First-principles data

Task: estimate the DFT (PBEsol) result for Al2BN3 (Cmc2_1).
Answer: static permittivity 9.4